Simulation summary

Calculations on YScInAlO6 in R3 with GGA-PBE (remark: doubtful) yield a hole conductivity effective mass (directional harmonic mean) of 1.782 m_0.